DFT results

ScAg2In4 (P4/mmm, No. 123); optB88-vdW; E_f: -0.17 eV atom⁻¹
Rb2PtSe2 (Immm, No. 71), ε_biax = +3.6% in the (100) plane; DFT-LDA; calculated electronic band gap: 0.82 eV
GeS2 (P4_2/nmc, No. 137), shear strain of +3.6% between the [100] and [001] directions; DD-RSH-CAM; calculated minimum direct energy gap: 2.931 eV
PdAuCu (I4mm, No. 107); r²SCAN; volume per atom: 14.6 Å³ per atom
SrMgO2 (P4/nmm, No. 129); r²SCAN; lowest zone-center optical phonon frequency (negative if imaginary): 82.23 cm⁻¹; average high-frequency dielectric constant: 3.360; polarization-averaged long-wavelength refractive index: 1.833; optical birefringence (extraordinary minus ordinary): 0.058
MgLuPdAg (F-43m, No. 216); r²SCAN; density of states N(E) averaged over approximately E_F ± 0.2 eV: 0.558 states/eV per atom; mean Fermi velocity ⟨v_F⟩: 7.115 10⁵ m/s; orientationally averaged unscreened plasma frequency: 6.701 eV; mean ρ_0 × λ over crystal directions: 8.846 10⁻¹⁶ Ω m²
ordered HgSe0.125Te0.875 (P3m1, No. 156); PET-OMat-S (machine-learned potential); lowest zone-center optical phonon frequency (negative if imaginary): 12.07 cm⁻¹
Sn2S2SeTe (P3m1, No. 156), +1% strain applied along the [1-100] axis; r²SCAN+D3(BJ); average lateral strain: -0.341 %
Cd6Zn2SSe7 (P3m1, No. 156); MACE-MPA-0 (machine-learned potential); bulk elastic modulus: 44 GPa
LuZr3 (Pmm2, No. 25); r²SCAN+D3(BJ); calculated electronic band gap: 0.00 eV
NaGaAs (C2/m, No. 12), shear strain of +3.38% between the [001] and [010] directions; rVV10 (remark: without LO-TO splitting); highest optical phonon frequency at Γ: 243 cm⁻¹
TiVMoCo (F-43m, No. 216); HSE; calculated electronic band gap: 0.00 eV